Si₅Sn in P3m1, shear strain of +2.4% between the [0001] and [112̄0] directions / PET-MAD-S 1.6 (machine-learned potential) / softest optical mode frequency at q = 0 (negative if unstable) 69.88 1/cm
AsCu₂PPb in P4mm / PET-OMAD-S (machine-learned potential) / softest optical mode frequency at q = 0 (negative if unstable) 49.86 1/cm
ordered In₀.₅Ga₀.₅S in R3m, lattice parameters set to InGaSe₂ values / LDA / softest optical mode frequency at q = 0 (negative if unstable) 54.51 1/cm
L10 FePt, biaxial ε_∥ = +1.5%, (001) plane / PET-OMat-S (machine-learned potential) / softest optical mode frequency at q = 0 (negative if unstable) 184.8 1/cm
GaTe in P6₃/mmc, lattice parameters set to GaSe values / PBE+D3(BJ) / softest optical mode frequency at q = 0 (negative if unstable) 34.08 1/cm
ordered Sn₀.₅Si₀.₅C in P3m1 / SevenNet-l3i5 (machine-learned potential) / softest optical mode frequency at q = 0 (negative if unstable) 85.89 1/cm
galena (PbS) in Fm3̄m, [001] axis strained by +1.5%, remaining dimensions unchanged / PBEsol / softest optical mode frequency at q = 0 (negative if unstable) 38.36 1/cm
C₃HfN₆Sr in R3 / PBEsol / softest optical mode frequency at q = 0 (negative if unstable) 91.25 1/cm
Ni3Cu4 in C2/m / PET-OMat-S (machine-learned potential) / softest optical mode frequency at q = 0 (negative if unstable) 119.9 1/cm
PdZr3Ni2Si3 in P3m1 / SevenNet-0 (machine-learned potential) / softest optical mode frequency at q = 0 (negative if unstable) 62.12 1/cm
HgCdO2 in R3m, on the lattice of HgZnO2 / SevenNet-l3i5 (machine-learned potential) / softest optical mode frequency at q = 0 (negative if unstable) -53.63 1/cm
Bi₃Cl₃Sr₂Zr₂ in Amm2 / PET-OMat-S (machine-learned potential) / softest optical mode frequency at q = 0 (negative if unstable) -59.38 1/cm
CN₂Zr₃ in C2/m / MACE-MPA-0 (machine-learned potential) / softest optical mode frequency at q = 0 (negative if unstable) 119.6 1/cm
BiSbTe₂ in P3m1, biaxial ε_∥ = -2.4%, (0001) plane / MACE-MPA-0+D3(BJ) (machine-learned potential) / softest optical mode frequency at q = 0 (negative if unstable) 20.38 1/cm
ordered CdS₀.₅Se₀.₅ in P4̄m2, shear strain of +3.6% between the [100] and [001] directions / Stillinger-Weber (force field) / softest optical mode frequency at q = 0 (negative if unstable) 117.9 1/cm
hcp Ag, biaxial ε_∥ = +1.5%, (0001) plane / SCC-DFTB (tight binding) / softest optical mode frequency at q = 0 (negative if unstable) 41.28 1/cm
I₆Na₂PbSn in P4/mmm / PBEsol / softest optical mode frequency at q = 0 (negative if unstable) -80.92 1/cm
ordered Cd₀.₈₇₅Zn₀.₁₂₅S₀.₅Te₀.₅ in R3m / Stillinger-Weber (force field) / softest optical mode frequency at q = 0 (negative if unstable) 23.93 1/cm
AsBeLi in P4/nmm / LDA / softest optical mode frequency at q = 0 (negative if unstable) 115.0 1/cm
HfHg₂Se₄ in I4̄ / LDA / softest optical mode frequency at q = 0 (negative if unstable) 29.00 1/cm
Co₃Ni₃Pt₂ in P4mm / PET-OMat-S (machine-learned potential) / softest optical mode frequency at q = 0 (negative if unstable) 100.3 1/cm
GaNi₂PTi₂ in R3m / PBE / softest optical mode frequency at q = 0 (negative if unstable) 138.5 1/cm
NbSi₈TiZr₂ in Pmm2 / MACE-MPA-0 (machine-learned potential) / softest optical mode frequency at q = 0 (negative if unstable) 78.67 1/cm
tetragonal ClLaO, ε_biax = +3% in the (001) plane, all other strains zero / PBE / softest optical mode frequency at q = 0 (negative if unstable) 70.92 1/cm / direction-averaged optical dielectric constant 4.199 / long-wavelength refractive index n_∞ averaged over polarisation directions 2.049 / birefringence Δn (n_e − n_o) -0.075